Compound, Symmetry, Case, Theory, Remark, Result
NbZr2CN2, Imm2, -, DFT (r2SCAN), -, ΔHf -1.47 eV atom⁻¹
D019 Mn3Ge, -, -1.2% (11-20) biaxial strain, DFT (r2SCAN), -, atomic volume 13.8 Å^3/atom
MgZnSSe, No. 25, +1% (001) biaxial strain, MS0, -, computed band gap 2.74 eV
Pd8CuAu, Cmmm, -, WC, doubtful: it includes the strain energy of another functional's geometry, Pd4Cu–Pd4Au mixing energy (I4/mmm endmembers as reference) -1.163 meV/atom
NiAs-type SnCu, P63/mmc, -2.4% biaxial strain in the (10-10) plane, HSE03, without LO-TO splitting, highest-frequency Γ mode without LO–TO splitting 251 1/cm
MgNi3Ag2, P-3m1, -, hybrid DFT (HSE06), -, atomic volume 13.8 Å^3/atom
Sn5CdSe6, C2/m, -, hybrid DFT (HSE06), -, computed band gap 0.36 eV
SrTi2Pt2, I4/mmm, on the lattice of SrZr2Pt2, MS2, -, N(E) within ~0.2 eV of EF 0.772 states/eV per atom
Ag2Se3Mo3O16, No. 5, -, SevenNet-l3i5 (machine-learned potential), -, atomic volume 15.2 Å^3/atom
LiFeCl6, No. 2, -, M08-SO, -, computed band gap 2.80 eV
MgHg3O4, No. 63, -, hybrid DFT (HSE06), -, computed band gap 1.50 eV
ZnCuIr4Sn4, No. 12, -, optPBE-vdW, -, N(E) within ~0.4 eV of EF 0.499 states/eV per atom; ZnIr2Sn2–CuIr2Sn2 mixing energy (P-3m1 endmembers as reference) -0.375 meV/atom